compound	case	functional	remark	EB(O 1s) (adsorbate-free surface E_vac = 0, calibrated to one experimental line) [eV]	O 1s CLS relative to the substrate component [eV]	initial-state contribution to the substrate-referenced oxygen 1s binding-energy shift [eV]	core-hole screening contribution to the O 1s BE shift relative to the substrate signal [eV]
silanol-terminated SiO2 (α-cristobalite, (101) face) with 4.9 single ≡Si–OH sites per nm²	surface O atom (bonded to Si, and to Si of the adsorbate; level with the adsorbate-free surface's top heavy atom) beside the adsorbed product of the step O-H* + SiMe2(NMe2)2 → O-SiMe(NMe2)2* + CH4, adsorbate coverage of 0.61 per nm²	r2SCAN ΔSCF on r2SCAN+rVV10 geometries	its lab check passed, but had no case like this; the product may have lower forms	537.62	-0.36	-0.27	-0.09